DFT results

| compound | symmetry | case | functional | remark | result |
|---|---|---|---|---|---|
| Al$_2$B$_3$N$_5$ | #44 | - | PET-OMAD-S (machine-learned potential) | - | cell volume per atom 7.6 Å^3/atom |
| L12 Cu$_3$Au | #221 | (111) face, 11.0 Å slab | r²SCAN | doubtful | DOS within ~0.2 eV of E$_F$ 0.369 states/eV per atom |